First-principles data

formula, space group, method, result
KCrW2O8, P-3m1, r²SCAN+U, largest spin magnetic moment in an atom-centered sphere 2.38 Bohr magnetons
Mg2 Zr1, "Cmcm, No. 63", DFT-r2SCAN, reflectivity (450 nm) 63 %; reflectivity (550 nm) 62 %; reflectivity (633 nm) 64 %; reflectivity (650 nm) 64 %